formula	space group	case	theory	remark	result
AlN(0001), with NH2 on three in four of the top Al atoms and NH3 on the rest	-	etch step *Al + *NH2 + HF(g) + H2O(g) → *Al-F + H2O(g) + NH3(g) (HF turning NH2 into NH3, with H2O as the proton's relay), 1.00 nm² cell	r2SCAN+rVV10	not checked against measurements; includes a rearrangement after desorption; the polar slab has an unscreened field	energy to remove the two co-adsorbed product molecules to the gas phase -1.85 eV
interstitial H in amorphous In-Ga-Zn oxide (In:Ga:Zn = 3:1:1)	-	168-atom sample no. 8	DFT-r2SCAN	a learned potential made the glass; not checked against measurements	average energy across every O site relative to the most stable form found, +1 charge state 1.04 eV; site-to-site energy standard deviation over all O sites, charge +1 0.42 eV
surface reaction MoO2I2* + Si* ⟶ MoO2I* + SiI* on the Mo(321) slab	-	-	optB88-vdW//rev-vdW-DF2	this method puts whole depositions too far uphill	reaction energy at infinite separation of the adsorbed species 1.98 eV
monoclinic HfO2	P21/c	Al(Hf)-H(i) associate, charge -1, spin 1/2, about C1 symmetry, nucleus: H with 1 O at 0.97 Å and 1 Hf at 2.56 Å, part of the defect, 2.56 Å from the atom with the most spin	DFT-HSE06	this charge is never the stable one	¹H isotropic hyperfine coupling constant 2.28 MHz; ¹H dipolar hyperfine coupling T (A∥ = a_iso + 2T) 1.92 MHz; local spin population from Voronoi analysis 0.007 electrons; s-orbital spin population in the atom's PAW sphere 0.001 electrons
Si(100)-(2×1), with one F on each dimer atom	-	etch step (*Si)SiF3 + H2O(g) → *SiH + SiF3(OH)(g) (H2O breaking the last Si-Si back bond; once the site has reacted with 2 F2), 1.18 nm² cell	HSE06-D3(BJ)//r2SCAN+rVV10	its k-points omit Γ, so the gap may be too wide; the saddle covers only a later part of the step	theoretical electronic band gap of the thin slab in the transition structure, with surface states included 1.55 eV
the gas-phase reaction SnH3(NCO) → SnH2 + HNCO	-	-	CCSD(T)//PBE0-D3(BJ)	not checked against measurements	ΔH_rxn at 298 K 117.9 kJ mol⁻¹
4H-SiC	-	Cl(C)-V(Si) associate, 4H polytype, charge +1, spin 1, on the hexagonal site of Si and the quasi-cubic site of C, about Cs symmetry, nucleus: Si with 4 C at 1.83 to 1.91 Å, 1.83 Å from the atom with the most spin, mean of 2 alike	DFT-HSE06	the isotropic part lacks core polarization	²⁹Si Fermi contact term 13.8 MHz; ²⁹Si anisotropic HFCC A_aniso (A∥ = A_iso + 2A_aniso) -0.11 MHz
reaction Rh(acac)(cod)* → Rh(cyclo[CH2CH2CHCHCH2CHCHCH])(acac)* + H* on Rh(111) precovered with 10.2 Si per nm²	-	1.57 nm² cell, acac: acetylacetonate, cod: 1,5-cyclooctadiene	optB88-vdW//rev-vdW-DF2	the same calculation in rev-vdW-DF2 missed its lab check on clean surfaces' barriers; a bond is so stretched that an adsorbate may be little more than its pieces; an adsorbed state may be short-lived; the barrier may be far too high, as the path may not begin at the reactant's lowest pose; the surface itself rearranges; only an estimate, as no saddle converged	activation barrier relative to the adsorbed reactant 1.36 eV
bare Ru(0001)	-	reaction HfI4 → HfI3* + I* at a full inhibitor layer of butanal (bound by butanal → C4H7O* + ½ H2; 3.8 per nm²), 1.57 nm² cell, gas at 10 Pa	transition-state theory on optB88-vdW//r2SCAN+rVV10	not checked against measurements; from a constrained structure, not a true saddle; the inhibitors move aside, over an unknown barrier; the rate leaves out the wait in a deeper state, so may be far too fast; the top may be a constrained point on the way into the layer; with estimated vibrations	common logarithm of the net per-site reaction rate in s⁻¹ at 150 °C, competition from other reactions ignored 3.0; common logarithm of the net per-site reaction rate in s⁻¹ at 250 °C, competition from other reactions ignored 2.1; common logarithm of the net per-site reaction rate in s⁻¹ at 350 °C, competition from other reactions ignored 1.4
solid Ge3NH9 (SMILES [GeH3][N]([GeH3])[GeH3])	-	molecular solid, space group: P-1, formula units per primitive cell: 2, packing: hypothetical, from the Si analog	rev-vdW-DF2	this method missed its lab check on differences between like compounds; probably too high, as the crystal has no thermal expansion or disorder	molar entropy of sublimation at T = 298 K and p = 1 bar 182 J/(mol K)
(101) surface of α-cristobalite SiO2 with a single-silanol density of 4.9 nm⁻²	-	C atom (in C2H6InO3; bonded to 2 H, O and In) of the adsorbed product of the step O-InMe2* + O3 → O-InMe(CH2-OOOH)* (earlier: InMe3 binds at O-H and loses Me as CH4), surface concentration Γ = 0.61 nm⁻²	PBEsol ΔSCF on r2SCAN+rVV10 geometries	its lab check passed, but had no case like this; the product may have lower forms	binding energy E_b of the carbon 1s level with respect to the vacuum level of the surface without adsorbates (calibrated to one measured line) 290.87 eV
amorphous multicomponent oxide with In, Ga and Zn cations in a mole ratio of 5:1:6	-	Zn atom (bonded to 5 O; 2.70 Å from the defect) at interstitial H (charge -1; as a hydroxyl; nearest metals In at 2.5 Å, In at 2.6 Å, Zn at 2.6 Å, Zn at 2.7 Å and In at 2.9 Å)	DFT-r2SCAN	not checked against measurements; a learned potential made the glass; it may ionize in a larger cell; metals trap two of the electrons, and in HSE06 such forms are almost never as stable as charge +1; includes a lasting rearrangement of the glass; without the cell's charged background, about 0.2 eV higher per unit of positive charge; with the core hole its sign may differ	Zn 1s binding energy shift without final-state effects, relative to the Zn average in the defect-free film 0.42 eV; initial-state contribution to the Zn 1s binding energy shift, referenced to the same atom with no defect present 0.53 eV
a-InZnO (In:Zn = 1:5)	-	O atom (neighbours Zn at 1.94 Å (which has 4 O), Zn at 1.96 Å (4 O), Zn at 2.00 Å (4 O), In at 2.20 Å (6 O)), quenched sample no. 1, free of defects	DFT-r2SCAN	not checked against measurements; a learned potential made the glass	O 1s binding energy shift without final-state effects, relative to the O average in the defect-free film 0.17 eV
isolated neutral B–Cu diatomic system	-	lowest electronic state obtained, classical binary collision, repulsive part of the potential only, energy in the centre-of-mass frame	scalar-relativistic PBE0	not checked against measurements	transport cross-section σ_tr at E = 100 eV 1.79 Å²; transport cross-section σ_tr at E = 300 eV 1.01 Å²; transport cross-section σ_tr at E = 1000 eV 0.456 Å²; transport cross-section σ_tr at E = 3000 eV 0.184 Å²
subsurface interstitial N under the ferromagnetic Co(0001) surface	-	2.1 N atoms/nm², most stable site up to 2.15 Å deep	rev-vdW-DF2	this method missed its lab check on pure metals	ΔE_abs for NH3(g) → N(abs) + 3/2 H2(g) (negative if exothermic) 1.31 eV; energy relative to adsorbed N 1.00 eV
an isolated pair of neutral He and O atoms	-	lowest electronic state found, head-on collision, by centre-of-mass energy	scalar-relativistic MP2	not checked against measurements	minimum approach distance at an energy of 1 eV 1.530 Å; minimum approach distance at an energy of 3 eV 0.987 Å; minimum approach distance at an energy of 10 eV 0.679 Å; minimum approach distance at an energy of 30 eV 0.525 Å; minimum approach distance at an energy of 100 eV 0.3701 Å; minimum approach distance at an energy of 300 eV 0.2402 Å